First-principles data

SnBaAs in P4/nmm, No. 129
functional: r2SCAN
V/N: 34.4 Å³/atom